transition-state theory on optB88-vdW//r2SCAN+rVV10 predicts that the reaction [C4H9S]* + GaCl3 → Cl* + [C4H9S]GaCl2 at a full inhibitor layer of butanethiol (bound by BuSH → C4H9S* + ½ H2; 5.6 per nm²), less one molecule per cell, on bare TiN(100) (1.78 nm² cell, gas at 10 Pa) (remark: not checked against measurements; from a constrained structure, not a true saddle; in the adsorbed product the ligand only bridges to the surface; the reference layer relaxed to a lower form; the top may be a constrained point on the way into the layer; with estimated vibrations) has a log10 of the net rate per site in s⁻¹, ignoring competing reactions (150 °C) of -0.9, a log10 of the net rate per site in s⁻¹, ignoring competing reactions (250 °C) of -0.8 and a log10 of the net rate per site in s⁻¹, ignoring competing reactions (350 °C) of -0.7.

transition-state theory on HSE06-D3(BJ)//r2SCAN+rVV10 predicts that ZrCl4 adsorbed on a full inhibitor layer of butanethiol (bound by BuSH + OH* → C4H9S* + H2O; 3.3 per nm²), less one molecule per cell, on a-HfO₂ with an OH site density of 6.7 sites/nm² (surface cell area 1.19 nm², p = 10 Pa) (remark: not checked against measurements; one patch of a glass that a learned potential made; with estimated vibrations) has a log10 of the equilibrium fractional coverage by the intact molecule, ignoring reactions (250 °C) of 0.0.

HSE06-D3(BJ)//r2SCAN+rVV10 gives the reaction O-H* + Hf(MeCp)2Me(OMe) → O-Hf(MeCp)2(OMe)* + CH4 (Hf(MeCp)2Me(OMe) = methoxo(methyl)bis(methylcyclopentadienyl)hafnium) on dried amorphous SiO2, with strained, exposed Si and 1.4 free OH per nm² (1.45 nm² cell) (remark: not checked against measurements; one patch of a glass that a learned potential made; the slab has a lower form) a reaction energy (from the separated reactants to the adsorbed products) of -2.74 eV, a reaction energy (from the separated reactants to the separated products) of -2.59 eV, a reaction energy (from the separated reactants to the separated products, with the surface annealed) of -2.79 eV and a desorption energy of the gaseous product of 0.15 eV.

r2SCAN+rVV10 predicts that bis(cyclopentadienyl)dihydridomolybdenum adsorbed on a full inhibitor layer of aniline (bound by aniline → C6H6N* + ½ H2; 2.7 per nm²) on bare W(110) (1.48 nm² cell) (remark: not checked against measurements) has a molecular adsorption energy (negative if bound) of -0.91 eV.

r2SCAN+rVV10 gives the reaction Ru(tmm)(CO)3 → Ru(tmm)(CO)2* + CO* (Ru(tmm)(CO)3 = tricarbonyl(trimethylenemethane)ruthenium) at a full inhibitor layer of p-toluidine (bound by toluidine → C7H8N* + ½ H2; 4.0 per nm²), less one molecule per cell, on bare Cu(111) (1.48 nm² cell) (remark: the inhibitors move aside, over an unknown barrier) a Bader charge of the reacting Cu atom at the transition state of 0.12 e, a Bader charge of the reacting Ru atom at the transition state of 0.73 e and a Bader charge of the reacting C atom at the transition state of 0.72 e.

r2SCAN+rVV10 predicts that bis(ethylcyclopentadienyl)ruthenium adsorbed on a full inhibitor layer of butanethiol (bound by BuSH → C4H9S* + ½ H2; 5.7 per nm²) on Ru(0001)-(2×2)-O (0.25 ML, hcp sites) (cell footprint 1.76 nm²) has a shortest distance from the molecule's Ru to an inhibitor's H of 3.13 Å, a height of the precursor's Ru above the undisturbed layer's top heavy atom of 3.3 Å and a net Bader charge of the adsorbed molecule of 0.01 e.

transition-state theory on optB88-vdW//r2SCAN+rVV10 gives MoO2Cl2 adsorbed on Mo(110) with a (2×1) array of threefold-coordinated O adatoms at a coverage of 0.5 ML (surface cell area 1.12 nm², p = 10 Pa) (remark: not checked against measurements; a bond of the adsorbed molecule is much longer than in the gas) a log10 of the equilibrium fractional coverage by the intact molecule, ignoring reactions (250 °C) of 0.0.